First-principles data

Calculations on a 180° domain wall on the (010) plane of Pca2_1 HfO$_2$ (with the tetragonal pattern reversed and the polar layers in register, which is locally Pbca, strained across the polar axis by 0% along a and -1.5% along b) with GGA-PBEsol (remark: not checked against measurements) yield a wall-migration barrier for the entire wall advancing one step, each O staying in its own cation tetrahedron of 568.0 mJ/m² and a change in polarization across the wall, with oxygen staying in its cation tetrahedron of 113.5 μC/cm². With HSE06 on r2SCAN+rVV10 geometries, we obtain for a 180° domain wall on the (010) plane of Pca2_1 ZrO$_2$ (with the tetragonal pattern kept and the polar layers in register, strained across the polar axis by 0% along a and +3% along b) (remark: not checked against measurements) a wall-migration barrier for the entire wall advancing one step, each O staying in its own cation tetrahedron of 6.1 mJ/m².